Calculated properties

1. nickeline (NiAs): SCAN density of states within about 0.2 eV of the Fermi level 0.529 states/eV per atom, mean Fermi velocity 5.831 10⁵ m/s
2. MoTaS4, sheet: r2SCAN density of states within about 0.2 eV of the Fermi level 0.402 states/eV per atom
3. Ag5CuSn2 in Pmm2, +1.5% uniaxial strain along [100]: PBE density of states within about 0.2 eV of the Fermi level 0.258 states/eV per atom, energy relative to the unstrained cell 1.385 meV/atom, uniaxial stress, positive in tension 1.132 GPa
4. tetragonal MoWN<sub>2</sub> in P4/mmm: WC density of states within about 0.2 eV of the Fermi level 0.766 states/eV per atom, mean Fermi velocity 5.198 10⁵ m/s
5. cubic BaLaFeTiO<sub>6</sub> in F-43m: SCAN (remark: doubtful: the run may have ended in a false, metastable or unconverged electronic or spin state) density of states within about 0.2 eV of the Fermi level 0.674 states/eV per atom, spin polarisation near the Fermi level -44.37 %, largest spin moment on one atom 1.936 μB
6. orthorhombic ZrTa<sub>2</sub>TiSi<sub>4</sub> in Pmmm, at 4.5 GPa: PBEsol density of states within about 0.2 eV of the Fermi level 0.475 states/eV per atom
7. NiAs-type TiAs in P63/mmc, +1.6% biaxial strain in the (0001) plane, other dimensions held: PBEsol density of states within about 0.2 eV of the Fermi level 0.809 states/eV per atom, mean Fermi velocity 2.957 10⁵ m/s, energy relative to the unstrained cell 5.431 meV/atom, mean in-plane stress, positive in tension 3.862 GPa
8. Sr2FeCoO6 in Fm-3m: LDA density of states within about 0.2 eV of the Fermi level 0.417 states/eV per atom, spin polarisation near the Fermi level -61.45 %, largest spin moment on one atom 2.523 μB